Calculated properties

crystal	space group	functional	remark	E<sub>form</sub> [eV atom⁻¹]	lab value
CsNaMg2Sb2	P4mm	PET-OMat-S (machine-learned potential)	-	-0.5	-
Nb2IrCo5	Amm2	PET-OMat-S (machine-learned potential)	-	-0.2	-
mercury tungstate	I4<sub>1</sub>/a, no. 88	N12	-	-1.4	HgWO4 (C2/c): formation enthalpy -937 kJ/mol (298 K)
Sr6CuN	C2/m	r²SCAN+D3(BJ)	-	-0.2	-
AlIn<sub>4</sub>As<sub>5</sub>	Imm2, no. 44	DFT (PBEsol)	-	-0.2	-
ZnNa<sub>2</sub>SiTe<sub>4</sub>	I-4, no. 82	DFT (PBEsol)	-	-0.5	-
GeSn<sub>4</sub>S<sub>5</sub>	R-3m, no. 166	MACE-MPA-0 (machine-learned potential)	-	-0.4	-
NbTa<sub>2</sub>ZrB<sub>4</sub>	Pmm2, no. 25	TPSS	-	-0.8	-
TaKO<sub>2</sub>	P6<sub>3</sub>/mmc, no. 194	RPA@r²SCAN	-	-2.3	-
Ni<sub>2</sub>La<sub>2</sub>SiP	P-6m2, no. 187	HSE06 hybrid DFT	-	-1.0	-
AlGa<sub>3</sub>P<sub>2</sub>As<sub>2</sub>	R3m, no. 160	DFT (PBEsol)	-	-0.4	-
Hf3Ge	Pm-3m	r²SCAN+rVV10	-	-0.3	-
Co<sub>8</sub>SiGe	P4/m, no. 83	PET-OMat-S (machine-learned potential)	-	-0.1	-
TiZr<sub>3</sub>O	Pm-3m, no. 221	DFT (PBEsol)	-	-1.1	-
Ru<sub>4</sub>V<sub>3</sub>Zr	P4/mmm, no. 123	r2SCAN meta-GGA	doubtful	-0.4	-
Li<sub>2</sub>CaSr<sub>3</sub>	P4/mmm, no. 123	DFT-LDA	-	0.0	-
Ag<sub>2</sub>Au<sub>2</sub>CaBa	P-3m1, no. 164	r²SCAN+D3(BJ)	doubtful: it includes the strain energy of another functional's geometry	-0.5	-
NiMn	R-3m	DFT (PBEsol)	-	0.0	-
GaYH<sub>6</sub>	R-3m, no. 166	rVV10	-	0.0	-
Ti3C2Sn MAX phase	P63/mmc	r2SCAN meta-GGA	-	-0.9	-
Zn<sub>2</sub>Ru<sub>2</sub>YC	P4/mmm, no. 123	r2SCAN meta-GGA	-	-0.3	-
In<sub>2</sub>Rb<sub>2</sub>As<sub>2</sub>O	C2/m, no. 12	DFT-LDA	doubtful: it includes the strain energy of another functional's geometry	-0.8	-
monoclinic germanium arsenide	-	PBEsol+D3(BJ)	doubtful: it includes the strain energy of another functional's geometry	0.0	-
Mo<sub>2</sub>VN<sub>3</sub>	R32, no. 155	PET-OMAD-S (machine-learned potential)	-	-0.9	-